Computed values

compound  space group  method  shear modulus [GPa]  Young's modulus [GPa]
SrNiSn2  Cmcm  r2SCAN meta-GGA  32  83
NiSi₂₆C₂₇  F4̄3m, #216  r2SCAN meta-GGA  176  420
Sc₂Ge  Pnma, #62  r2SCAN+rVV10  46  114
Ta2NbTe6  Cm  r2SCAN+D4  24  59